DFT results

Ni2MnFe (Pmmm), 3 + 3 superlattice
functional: PBEsol
remark: doubtful
average nearest-neighbor distance around Mn (CN = 12): 2.490 angstrom

monoclinic MnFe3PdNi (Pm)
functional: PBEsol
remark: doubtful
average nearest-neighbor distance around Mn (CN = 12): 2.528 angstrom